DFT results

the reaction WOF* → WF* + O* on Si-terminated tetragonal WSi2(112); rev-vdW-DF2; breaking W-O bond distance at the TS 3.31 Å; rigid-slab imaginary frequency at the first-order saddle point, given as a positive number 87 1/cm; q_Bader(ads) at the TS -1.31 e; change in forward activation energy on including zero-point energy -0.02 eV